First-principles data

At the DFT (LDA) level, orthorhombic K3SbS4 (+2% biaxial strain in the (001) plane) shows a calculated energy gap of 1.92 eV.
According to DFT-PBE, Cs2PbSnBr6 [P4/mmm, #123] (+2.4% biaxial strain in the (110) plane) has a calculated energy gap of 1.14 eV.
According to DFT-PBEsol, OsNi2Si [Fm-3m, #225] (on the lattice of MnNi2Si) has a calculated energy gap of 0.00 eV.
At the DFT-PBE level, MgZnO2 [P1, #1] (Cm order with 58% unlike pairs) shows a calculated energy gap of 1.88 eV. When Mg0.5Zn0.5O (alloy) is measured, the band gap is 4.5 eV (film, metastable solid solution).
At the HSE06@PBE level, matlockite-type SrFBr (+5.4% shear strain between [001] and [110]) shows a calculated energy gap of 6.33 eV.
According to DFT-PBE, TeMoO6 [P4/mmm, #123] (at 20 GPa) (remark: doubtful) has a calculated energy gap of 1.12 eV.
According to DFT-HSE06, Pb2Sn2S2TeSe [Pmm2, #25] (+3% biaxial strain in the (001) plane) (remark: doubtful: the step to a band edge, which was taken from another method's bands, may not hold here) has a calculated energy gap of 0.36 eV.
According to HSE06@PBE, SnSi2O6 [C2, #5] (+1.5% biaxial strain in the (001) plane) has a calculated energy gap of 5.22 eV.